Simulation summary

α-cristobalite SiO2(101) with a single-silanol density of 4.9 nm⁻², band of the Si-O stretch of O bonded to Hf and Si (mixed with the Hf-O stretch of O bonded to Hf and Si; one mode per cell) at the reacting site before the step O-HfI3* + NH3 → O-HfI2(NH2)* + HI (earlier: HfI4 binds at O-H and loses I as HI), lateral cell size 1.6 nm² | r²SCAN+rVV10 (remark: such values missed their lab check in r2SCAN+rVV10) | vibrational frequency in the harmonic approximation: 1018 cm^-1 | harmonic band position after H → D exchange: 1019 cm^-1
monoclinic hafnium oxide, V(O)-Lu(Hf) associate, O sublattice position coordinated by 3 Hf atoms, mean separation 2.08 Å, total spin magnetization 1 μB (charge state 0), 0 μB (charge state -1) | DD-r²SCAN (remark: such values missed their lab check) | vertical emission energy for radiative electron capture at charge state 0: 0.58 eV | E_opt (vertical), electron photoionization to the conduction band from charge -1: 2.54 eV
OsAl (Pm-3m), osmium atoms randomly occupying aluminum lattice sites, defects on 6.1 out of 100 sites in the crystal or 12% of aluminum positions, ferromagnetic start, no atomic motion, orientational average, majority and minority spins conducting in parallel | PBEsol + Kubo-Greenwood (remark: spin mixing could raise it; spin-orbit coupling, which is left out, would probably raise it; some moments ended antiparallel, which may not be the lowest order; relaxed without spin) | ρ_0: 49.3 μΩ-cm | residual resistivity per unit defect concentration: 8.0 μΩ cm per % of sites
gaseous Zn(NEt2), name: (diethylamido)zinc | binary-encounter-Bethe (BEB) theory on G0W0 levels//ωB97X-D3(BJ) (remark: not checked against measurements) | total EI cross section (50 eV): 16.5 Å² | total EI cross section (70 eV): 17.5 Å² | total EI cross section (100 eV): 17.2 Å² | total EI cross section (200 eV): 14.1 Å² | total EI cross section (500 eV): 8.68 Å² | total EI cross section (1000 eV): 5.41 Å²
reaction Co(iPr-dad)2* → Co(CH3CH(CH3)NCHCNCH(CH3)CH3)(iPr-dad)* + H* on Co/Si-terminated CoSi(100) precovered with 5.1 Cl per nm², 1.56 nm² cell, iPr-dad: 1,4-diisopropyl-1,4-diazabutadiene | r²SCAN+rVV10//rev-vdW-DF2 (remark: the same calculation in rev-vdW-DF2 missed its lab check on clean surfaces' barriers; the barrier may be far too high, as the path may not begin at the reactant's lowest pose; the energy of spin polarization is rev-vdW-DF2's; the slab's lower magnetic state isn't used; it binds differently on the clean surface) | E_TS(covered) − E_TS(clean), both relative to the gas phase: 0.15 eV
oxidative addition reaction Rh(Me-amd)(CO)(g) + HBr(g) → RhH(Me-amd)Br(CO)(g), Me-amd: N,N'-dimethylacetamidinate | ωB97X-D3(BJ) | internuclear distance R(Br-H) of the ruptured bond in the reaction product: 3.02 angstrom | Mayer bond order (MBO) of the cleaved Br–H bond in the product: 0.00 | Rh-Br distance in the product (new bond): 2.43 angstrom | BO_Mayer(Rh–Br) of the new bond in the product: 0.85 | Rh-H distance in the product (new bond): 1.49 angstrom | BO_Mayer(Rh–H) of the new bond in the product: 0.94
acid hydrolysis of the Si-O bond in Si(OH)3-OH by aqueous H3O⁺, 4 added explicit waters, c(etchant) = 1 mol/L, associative path instead of the lowest path located | ωB97M-V/SMD//B3LYP-D4 (remark: this method missed its lab check; probably too high, as the hydronium must stay beside the bond) | free energy of activation ΔG_act (25 °C, max. rise from reactants or any prior minimum): 74.3 kJ mol⁻¹
a-In-Zn-O (cation ratio In:Zn = 1:3), O atom (bonded to 1 In and 3 Zn; 3.15 Å from the defect) at interstitial H (charge +1; as a hydroxyl; nearest metals Zn at 2.3 Å, Zn at 2.4 Å, In at 2.7 Å, Zn at 2.9 Å and Zn at 3.2 Å) | HSE06 on r²SCAN geometries (remark: such values missed their lab check; a learned potential made the glass; includes a lasting rearrangement of the glass) | C_Q (e²qQ/h) of ¹⁷O: 2.16 MHz
a-Ga-Zn-O (cation ratio Ga:Zn = 5:1), O atom (neighbours Ga at 1.86 Å (which has 4 O), Ga at 1.89 Å (4 O), Ga at 1.98 Å (4 O); 1.81 Å from the defect) at an O vacancy (charge +2; the missing O was bonded to 3 Ga; nearest metals Ga at 1.8 Å, Ga at 2.4 Å, Ga at 2.6 Å, Ga at 2.9 Å and Ga at 3.3 Å), broadened by 1 eV, energy scale aligned to the experimental peak of ZnO | r²SCAN with half a core hole (remark: not checked against measurements; a learned potential made the glass; includes a lasting rearrangement of the glass) | oxygen K-edge photoabsorption cross section at peak 1 of 3: 1.24 Mb | oxygen K-edge photoabsorption cross section at peak 2 of 3: 0.97 Mb | O K-edge absorption cross section at the 3rd of 3 peaks: 0.51 Mb
hydroxyl-terminated α-Al2O3(0001) (15.3 μ-OH/nm²), band of the rock of CH2 bonded to C and Si (mixed with the Si-C stretch of CH2 bonded to C and Si; the lower in wavenumber of 2 such; one mode per cell) at the reacting site after the step O-H* + Si(nPr)Cl3 → O-Si(nPr)Cl2* + HCl, lateral cell size 1.4 nm² | r²SCAN+rVV10 (remark: not checked against measurements; the product may have lower forms) | surface-normal component of the infrared intensity per cell: 22 km/mol
4H-polytype SiC(0001) carrying one OH on every surface Si atom, reaction O-H* + AlMe3 → O-AlMe2* + CH4 (first ligand exchange), periodic cell with a 0.98 nm² cross section | transition-state theory on HSE06-D3(BJ)//r²SCAN+rVV10 with a CCSD(T) cluster correction (remark: r2SCAN+rVV10 missed its lab check on barriers; a lower path may exist; on the hexagonally stacked one of this polytype's two terraces) | log10(r/s⁻¹) per free site from the gas at 1 Torr and 100 °C: 1.2 | log10(r/s⁻¹) per free site from the gas at 1 Torr and 200 °C: 0.6 | log10(r/s⁻¹) per free site from the gas at 1 Torr and 300 °C: 0.3 | log10(r/s⁻¹) per free site from the gas at 1 Torr and 400 °C: 0.1 | log_10 k(100 °C) for barrier crossing by the adsorbed reactant (k in s⁻¹): 4.7 | log_10 k(200 °C) for barrier crossing by the adsorbed reactant (k in s⁻¹): 6.4
NiF2(110) surface, reaction Ni* + 2 F* + HNMe2(g) → Ni vacancy + NiF(NMe2)(g) + HF(g) at a top Ni atom (originally bonded to 5 F), lateral cell area of 1.20 nm² | HSE06-D3(BJ)//r²SCAN+rVV10 (remark: r2SCAN+rVV10 missed its lab check on which materials etch) | overall ΔE per removed atom: 5.40 eV
amorphous In-Ga-Zn oxide (In:Ga:Zn = 1:3:6), O atom (bonded to 1 In, 1 Ga and 2 Zn; to 1 Ga and 2 Zn without the defect; 3.92 Å from the defect) at interstitial H (charge -1; as H on metal; nearest metals Zn at 1.7 Å, Zn at 1.8 Å, Zn at 1.9 Å, Zn at 2.4 Å and Ga at 3.1 Å) | DFT-r2SCAN (remark: such values missed their lab check; a learned potential made the glass; usually not the lowest form at this charge; includes a lasting rearrangement of the glass) | C_Q (e²qQ/h) of ¹⁷O: -3.10 MHz | η_Q: 0.24
In2O3 in the amorphous state, In atom (bonded to 4 O; 3.76 Å from the defect) at an O vacancy (charge +2; the missing O was bonded to 3 In; nearest metals In at 2.1 Å, In at 2.2 Å, In at 2.5 Å, In at 3.4 Å and In at 3.8 Å) | DFT-r2SCAN (remark: not checked against measurements; a learned potential made the glass; without the cell's charged background, about 0.2 eV higher per unit of positive charge; with the core hole its sign may differ) | In 1s XPS binding energy shift (initial-state approximation) referenced to the mean of all In sites in the defect-free film: -0.03 eV | initial-state contribution to the In 1s binding energy shift, referenced to the same atom with no defect present: 0.15 eV
a-InGaZnO (In:Ga:Zn = 1:4:1), In atom (with a share of the trapped electrons; neighbours O at 2.22, 2.31, 2.32 and 2.45 Å; nearest metal In at 2.84 Å; 3.53 Å from the defect) at interstitial H (charge -1; as a hydroxyl; nearest metals Zn at 2.7 Å, In at 2.7 Å, In at 3.1 Å, Zn at 3.2 Å and Ga at 3.3 Å) | LAK on r²SCAN geometries (remark: such values missed their lab check, which had only other elements; a learned potential made the glass; metals trap two of the electrons, and in HSE06 such forms are almost never as stable as charge +1) | ¹¹⁵In NQCC (C_Q): -339 MHz | η_Q: 0.52
Ir (Fm-3m), free-standing 3.11 nm thick (111) film, 14 atomic layers, with 7.8 F atoms/nm² adsorbed in an ordered layer on the top face, 300 K, current along [1-21] | DFT-r2SCAN (remark: not checked against measurements) | Sharvin conductance per unit width: 60.9 G₀/nm | G_ballistic/A: 1.51 ×10¹⁵ S/m² | specific ballistic conductance (G/A) divided by its bulk value: 0.762 | (σ/τ)/(σ/τ)_bulk at equal constant τ: 0.600 | ballistic conductance normalized to the clean-film value in the same crystallographic direction: 0.895
substitutional Ir on one Si site 0.4 Å below the Si-terminated TaSi2(10-12) surface | RPBE on rescaled rev-vdW-DF2 geometries (remark: the same calculation in rev-vdW-DF2 missed its lab check on pure metals) | ΔE_sub (Ir from Ir(s), Si to Si(s)): 0.83 eV | energy of the impurity at this site relative to the same kind of site 4.2 Å deep (negative means more stable here): -0.33 eV
fluorite calcium fluoride, Se(F) | r²SCAN with HSE06 band edges (remark: an unsure finite-size correction; the carriers may be the host's own; a charge may not be stable; the host's gap may be too narrow; this method missed its lab check) | (+5/+3) transition level above the valence band: 1.38 eV | (+5/+3) transition level below the conduction band: 8.06 eV
Al(C2H5)2Cl adsorbed on Al-terminated θ-CuAl2(001) | detailed balance with unit sticking on RPBE//rev-vdW-DF2 (remark: the same calculation in rev-vdW-DF2 missed its lab check on binding energies) | log10 of the desorption rate constant in s⁻¹ at 200 °C: 12.5 | log10 of the desorption rate constant in s⁻¹ at 300 °C: 13.2 | log10 of the desorption rate constant in s⁻¹ at 400 °C: 13.8
one Co atom adsorbed on two Ag monolayers grown pseudomorphically on Mo(110) | r²SCAN+rVV10 (remark: this method missed its lab check on metal adatoms; a lower site may have been missed; probably depends on the cell's size; the added element's arrangement is assumed; one such structure, met by chance) | free-atom-referenced adsorption energy once the atom has entered or restructured the surface: -2.906 eV
Si-terminated PtSi(011) with one Pt atom 1.0 Å below the surface replaced by Rh, b < a < c setting | BEEF-vdW on rescaled rev-vdW-DF2 geometries (remark: the same calculation in rev-vdW-DF2 missed its lab check on pure metals) | ΔE_sub (Rh from Rh(s), Pt to Pt(s)): -0.30 eV | energy of the impurity at this site relative to the same kind of site 4.0 Å deep (negative means more stable here): 0.26 eV
ZnTe (F-43m), Cd on Zn's site | DFT-HSE06 | sole stable charge state: 0.00 e
zinc-blende AlAs (F-43m), vacancy of Al, net spin 2 μB at charge -1 and 1 μB at charge -2 | HSE06 + one-dimensional multiphonon theory (remark: the spin is unsure; the carrier changes its orbital on the way; from an extrapolated curve; other routes probably dominate; such values missed their lab check badly, and real capture can be far faster) | direct multiphonon hole capture cross-section at 300 K, charge state -2: 1.6e-22 cm² | direct multiphonon hole capture cross-section at 450 K, charge state -2: 1.3e-20 cm² | nonradiative hole capture coefficient at 300 K, direct multiphonon emission, for a centre initially in charge state -2: 1.9e-15 cm³/s | activation energy of the hole capture cross section near 300 K for charge state -2: 0.27 eV
a-In-Ga-O (cation ratio In:Ga = 1:2), In atom (bonded to 6 O; 2.97 Å from the defect) at an O vacancy holding one H (charge -1; as H on metal; the missing O was bonded to 3 Ga; nearest metals Ga at 2.0 Å, Ga at 2.0 Å, Ga at 2.6 Å, In at 3.2 Å and Ga at 3.3 Å) | DFT-r2SCAN (remark: not checked against measurements; a learned potential made the glass; metals trap two of the electrons, and in HSE06 such forms are almost never as stable as charge +1; without the cell's charged background, about 0.2 eV higher per unit of positive charge; with the core hole its sign may differ) | In 1s XPS binding energy shift (initial-state approximation) referenced to the mean of all In sites in the defect-free film: -0.17 eV | initial-state contribution to the In 1s binding energy shift, referenced to the same atom with no defect present: 0.05 eV